DFT results

Q: What does GGA-PBEsol give for TaWMoP3 (R3) (remark: without LO-TO splitting)?
A: The top zone-centre optical mode is 410 cm^-1.

Task: estimate the r²SCAN result for K4SiGeP4 (I222) (+1% uniaxial strain along [001]).
Answer: ε_s 9.5